Calculated properties

DFT-PBEsol gives Zr2CS (space group R3m) (remark: doubtful: the average over energy may be far from the value at the Fermi level itself, and can even change the other way) a density of states within about 0.2 eV of the Fermi energy of 0.118 states/eV per atom.
DFT-r2SCAN predicts that NbV$_2$Rh$_3$ (space group P4/mmm) has a density of states within about 0.2 eV of the Fermi energy of 0.982 states/eV per atom, a directionally averaged bare plasma frequency of 6.516 eV, a bare in-plane plasma frequency ω$_p$,ab of 6.802 eV, an unscreened plasma frequency along c of 5.903 eV, a bulk resistivity × MFP, directional mean of 6.069 10⁻¹⁶ Ω m² and a basal-plane ρλ of 5.419 10⁻¹⁶ Ω m².